Calculated properties

bilayer of MoSiGeN4 (N-Ge-N-Mo-N-Si-N from the bottom) on WSi2N4 midway between AbBcBbA BaAcAaB and AbBcBbA CbBaBbC stacking, stacking order: bottom → top, anions: uppercase, in-plane lattices: strained to match
functional: HSE06-D3(BJ) on r2SCAN+rVV10 geometries
remark: not checked against measurements; sensitive to the layer spacing, which this method didn't relax
ΔE vs. AbBcBbA BaAcAaB stacking: 47.27 meV per unit cell

bilayer of WSiGeN4 (N-Si-N-W-N-Ge-N from the bottom) in AbBcBbA CbBaBbC stacking, site letters run upward through the stack, cations lowercase and anions uppercase
functional: HSE06-D3(BJ) on r2SCAN+rVV10 geometries
remark: not checked against measurements; sensitive to the layer spacing, which this method didn't relax
ΔE vs. AbBcBbA BaAcAaB stacking: 62.14 meV per unit cell